Compound  System  Functional  Remark  C_Q (e²qQ/h) of ¹⁷O [MHz]
amorphous oxide with a metal composition of In:Ga:Zn = 2:3:1  O atom (bonded to 1 In and 2 Ga at 1.86 to 2.10 Å), no defects, quench #3  r2SCAN with semicore states  such values missed their lab check; a learned potential made the glass  4.06
amorphous In-Ga oxide (In:Ga = 2:1)  O atom (bonded to 2 In and 1 Ga at 1.79 to 2.13 Å), defect-free, quenched sample 3  LAK on r2SCAN geometries  such values missed their lab check; a learned potential made the glass  4.73